Computed values

r²SCAN run on Mn2Ni2OF6 [Fd-3m] finished: net moment = 0.00 μB per atom